{"formula": "O vacancy with 2 added H near the a-SiO2/a-InGaZnO4 interface (model 2)", "case": "z = 1.8 Å into amorphous SiO2, with z = 0 at interface 2", "xc": "HSE06", "remark": "one site in one model; the passivant doesn't stay bonded at the defect; its depth differs with its charge; this method missed its lab check", "(+4/+2) charge transition level above the VBM of amorphous InGaZnO4 [eV]": 2.34}
{"formula": "defect complex of N_O and F near the interface of amorphous Al2O3 on amorphous InGaZnO4", "case": "z = 6.5 Å into amorphous InGaZnO4, with z = 0 at interface 1", "xc": "HISS", "remark": "one site in one model; the glass itself may hold the carrier; includes a wider rearrangement of the stack; an unsure charge correction; its depth differs with its charge; the same calculation in HSE06 missed its lab check", "(+4/0) charge transition level above the VBM of amorphous InGaZnO4 [eV]": 2.84, "(+4/-2) charge transition level above the VBM of amorphous InGaZnO4 [eV]": 2.89}